First-principles data

Formula, Case, Method, Remark, Electric quadrupole coupling constant C_Q of the O-17 nucleus [MHz]
a-InGaZnO4, "O atom (bonded to 2 In, 1 Ga and 1 Zn; 2.96 Å from the defect) at interstitial H (charge -1; as a hydroxyl; nearest metals Ga at 2.4 Å, Ga at 2.5 Å, Zn at 2.8 Å, Ga at 2.9 Å and Ga at 3.1 Å)", LAK on r2SCAN geometries, "such values missed their lab check; a learned potential made the glass; metals trap two of the electrons, and in HSE06 such forms are almost never as stable as charge +1", -3.16